First-principles data

Compound, Space group, Case, Functional, Result
BaMgAsF, P4/nmm, "P_As, sublattice concentration 1/8", AM05, calculated maximum gap around the Fermi energy 1.521 eV; calculated energy gap between occupied and unoccupied states 1.521 eV
Sn3Ge7Si2, C2, -, vdW-DF3-opt2, D(E) averaged from about 0.4 eV below to about 0.4 eV above EF 0.092 states/eV per atom